DFT results

[r²SCAN] Nb6C5N in P-31m, -1% biaxial strain in the (0001) plane: calculated band gap = 0.00 eV